formula	case	functional	remark	result
Cl-covered Si(001)-2×1	reaction Si2H6(g) + Cl* → SiH3* + SiH3Cl(g) (exchange with a surface group; the two bonds swap partners) at a surface Si atom, 2.36 nm² cell	transition-state theory on ωB97M-V//r2SCAN+rVV10 with a CCSD(T) cluster correction	not checked against measurements	base-10 logarithm of the per-site rate (s⁻¹, per free site) of barrier crossing from the gas at 1 Torr and 400 °C -15.9; base-10 logarithm of the per-site rate (s⁻¹, per free site) of barrier crossing from the gas at 1 Torr and 600 °C -11.8; base-10 logarithm of the per-site rate (s⁻¹, per free site) of barrier crossing from the gas at 1 Torr and 800 °C -9.3; base-10 logarithm of the per-site rate (s⁻¹, per free site) of barrier crossing from the gas at 1 Torr and 1000 °C -7.5; lg(k/s⁻¹), adsorbed state → TS, at 400 °C -7.8; lg(k/s⁻¹), adsorbed state → TS, at 600 °C -3.6
α-cristobalite SiO2(101) surface with a coverage of 4.9 F/nm²	etch step (*O)SiF3 + H(g) → *OH + SiF3(g) (H• breaking the last Si-O back bond, from the O side; once the site has reacted with 2 HF), 1.63 nm² cell	transition-state theory on HSE06-D3(BJ)//r2SCAN+rVV10 with a CCSD(T) cluster correction	this method missed its lab check on barriers; a lower path may exist; semilocal DFT tends to lower or remove radicals' barriers	log10 reaction rate (s⁻¹ per free site, from gas, 1 Torr, 25 °C) -27.6; log10 reaction rate (s⁻¹ per free site, from gas, 1 Torr, 250 °C) -13.5; log10 reaction rate (s⁻¹ per free site, from gas, 1 Torr, 600 °C) -6.0
otherwise H-covered Si(001)-2×1	reaction Si2H6(g) → SiH3* + SiH3* (dissociative adsorption) at the two atoms of one dimer (bare Ge and bare Ge), 2.36 nm² cell	transition-state theory on r2SCAN+rVV10	this method missed its lab check on barriers	base-10 logarithm of the per-site rate (s⁻¹, per free site) of barrier crossing from the gas at 1 Torr and 400 °C -1.3; base-10 logarithm of the per-site rate (s⁻¹, per free site) of barrier crossing from the gas at 1 Torr and 600 °C -0.5; base-10 logarithm of the per-site rate (s⁻¹, per free site) of barrier crossing from the gas at 1 Torr and 800 °C 0.0; base-10 logarithm of the per-site rate (s⁻¹, per free site) of barrier crossing from the gas at 1 Torr and 1000 °C 0.4; lg(k/s⁻¹), adsorbed state → TS, at 400 °C 6.4; lg(k/s⁻¹), adsorbed state → TS, at 600 °C 7.7
clean Ge(001)-2×1	reaction Ge2H6(g) → GeH3* + GeH3* (dissociative adsorption; the two halves go to facing atoms of two dimer rows) at whichever two nearby dimer atoms give the lowest path (bare Ge and bare Ge), 2.56 nm² cell	transition-state theory on HSE06-D3(BJ)//r2SCAN+rVV10	r2SCAN+rVV10 missed its lab check on barriers	base-10 logarithm of the per-site rate (s⁻¹, per free site) of barrier crossing from the gas at 1 Torr and 300 °C 2.8; base-10 logarithm of the per-site rate (s⁻¹, per free site) of barrier crossing from the gas at 1 Torr and 400 °C 2.6; base-10 logarithm of the per-site rate (s⁻¹, per free site) of barrier crossing from the gas at 1 Torr and 500 °C 2.5; lg(k/s⁻¹), adsorbed state → TS, at 300 °C 7.2; lg(k/s⁻¹), adsorbed state → TS, at 400 °C 8.0; lg(k/s⁻¹), adsorbed state → TS, at 500 °C 8.5